Computed values

crystal	symmetry	system	functional	remark	result	observed
Ag2Al2SeS3	C2	-	HSE06	-	density 4.173 g cm⁻³; mean nearest-neighbor separation 2.352 angstrom; a-axis lattice constant 11.95 angstrom; cell length b 5.762 angstrom; unit-cell edge length c 5.844 angstrom; conventional-cell β 118.4 degrees	-
KGeVCl6	P312	(11-20) surface, 6.5 Å film	r2SCAN	-	γ$_{surf}$ 0.06 J/m2	-
tetragonal Ga1 Ni9 Sc2	P4/mmm, No. 123	Zn at the Ni position (Zn$_{Ni}$) (site 3 of 4), substituted fraction x = 1/36	r2SCAN	-	substitution energy -0.15 eV	-
monoclinic Mg4 Ni1 O5	C2/m, No. 12	-	PBEsol	-	B$_{0}$ 168 GPa	-
triclinic Cu1 Gd3 O6	P$\bar{1}$, No. 2	(110) surface, slab thickness = 5.9 Å	PBEsol	-	magnetic moment per atom 2.10 μB/atom	-
hexagonal C1 Mo2 N2 Ta1	P$\bar{6}$m2, No. 187	-	SevenNet-0 (machine-learned potential)	-	E$_{f}$ -0.49 eV per atom	-
MgMn2F6	R-3	(0001) surface, 10.1 Å film	PBEsol	-	ionization potential 5.79 eV	-
monoclinic Cd4 Mg1 Se1 Te4	Cm, No. 8	-	PBEsol	-	lowest Γ-point phonon frequency excluding acoustic modes (imaginary reported as negative) 32.67 1/cm	-
monoclinic Ag2 In1 Sr2	C2/c, No. 15	(010) surface, slab thickness = 9.1 Å	PBEsol	-	calculated band gap 0.00 eV	-
trigonal Cd6 S1 Se1 Te4	P3m1, No. 156	Sb at the Te position (Sb$_{Te}$) (site 3 of 4), substituted fraction x = 1/12	r2SCAN	-	a-axis lattice constant 4.490 angstrom; unit-cell edge length c 22.22 angstrom; average of the 4 shortest interatomic distances from the doping site 2.756 angstrom; relative variation of the volume per atom -0.265 %	-
cubic Si1 Sn1	I2$_{1}$3, No. 199	-	HSEsol	-	calculated band gap 0.00 eV	-
tetragonal Fe1 Mg6 O8 V1	P4/mmm, No. 123	neutral vanadium antisite on the Mg site (site 3 of 3), 32-atom supercell	BLYP	-	electronic density of states near the Fermi level (within about 0.4 eV) 0.308 states/eV per atom; near-E$_{F}$ spin polarization -3.99 %; total spin moment m$_{s}$ of the cell 15.35 μ_B; highest spin moment of any atom 3.296 μ_B	-
BaSiF6	Fm-3m	(110) surface, 6.0 Å film	rev-vdW-DF2	-	CBM depth below vacuum 2.86 eV	-
monoclinic Cl6 Ho1 Na3	P2$_{1}$/c, No. 14	(010) surface, slab thickness = 3.6 Å	PBEsol	-	ionization potential 6.68 eV	-
trigonal Co1 Ir1	P$\bar{3}$m1, No. 164	(10$\bar{1}$1) surface, slab thickness = 6.6 Å	PBEsol	-	magnetic moment per atom 0.86 μB/atom	-
triclinic Ge3 Se2 Sn3 Te4	P1, No. 1	neutral interstitial H atom (H$_{i}$), 24-atom supercell, referenced to the pure elements	HSE06	doubtful: it includes the strain energy of another functional's geometry	formation energy 1.33 eV	-
tetragonal BaO (barium oxide)	P4$_{2}$/mnm, No. 136	-	AM05	-	E$_{f}$ -2.58 eV per atom	BaO (NaCl type, Fm-3m): formation enthalpy -553.5 kJ/mol (298 K)
rhombohedral Ba1 Cl4 Sr1	R$\bar{3}$m, No. 166	(11$\bar{2}$0) surface, slab thickness = 7.5 Å	HSE06	-	calculated minimum vertical band gap 5.659 eV	-
tetragonal Au1 Ba1 Si1 Zn2	I4mm, No. 107	-	HSE06	-	calculated band gap 0.00 eV	-
cubic Ba2 Co1 O6 U1	Fm$\bar{3}$m, No. 225	-	HSE06	doubtful	calculated band gap 0.00 eV	-
monoclinic H1 O2 Rb1 S1	C2/m, No. 12	N at the O position (N$_{O}$) (site 2 of 3), substituted fraction x = 1/16	LDA	doubtful: it includes the strain energy of another functional's geometry	substitution energy 4.80 eV	-
Cs2RuO2Cl4	I4/mmm	(100) surface, 14.5 Å film	HISS+SOC	-	CBM depth below vacuum 4.56 eV	-
CaLaY2C8	Imma	-	PET-OMAD-S (machine-learned potential)	-	average volume per atom 14.7 Å3/atom	-
cubic SrMnO$_{3}$ (strontium manganite)	Pm$\bar{3}$m, No. 221	-	r2SCAN	-	magnetic moment per atom 0.61 μB/atom	-
tetragonal O5 Sc4	I4/m, No. 87	-	r2SCAN+D3(BJ)-ATM	-	electronic density of states near the Fermi level (within about 0.4 eV) 0.306 states/eV per atom	-
tetragonal Bi1 Pb3 Pt1	P4$_{2}$/mnm, No. 136	-	HSE06	-	electronic density of states near the Fermi level (within about 0.4 eV) 0.380 states/eV per atom	-
trigonal Ca1 Mg1 Pd2 Si2	P$\bar{3}$m1, No. 164	Zn at the Pd position (Zn$_{Pd}$), substituted fraction x = 1/18	r2SCAN	-	electronic density of states near the Fermi level (within about 0.4 eV) 0.389 states/eV per atom	-
orthorhombic silicon diarsenide	-	isolated sheet, 2 layers thick	GW (G0W0@r2SCAN)	-	calculated minimum vertical band gap 2.167 eV	-
tetragonal Al2 Ti1 V1	P4/mmm, No. 123	(110) surface, slab thickness = 7.7 Å	LDA	doubtful: it includes the strain energy of another functional's geometry	γ$_{surf}$ 2.08 J/m2	-
tetragonal Bi1 Ge5 La8	I$\bar{4}$, No. 82	Si at the Ge position (Si$_{Ge}$) (site 1 of 2), substituted fraction x = 1/10	PBEsol	-	substitution energy 0.41 eV	-
triclinic CaGe$_{2}$O$_{5}$	-	Ba at the Ca position (Ba$_{Ca}$), substituted fraction x = 1/4	PET-OMAD-S (machine-learned potential)	-	substitution energy 1.16 eV	-
orthorhombic Ga1 Mg1 Ni1 Ru1	Pmmm, No. 47	neutral interstitial H atom (H$_{i}$), 32-atom supercell	r2SCAN+rVV10	-	electronic density of states near the Fermi level (within about 0.4 eV) 0.435 states/eV per atom	-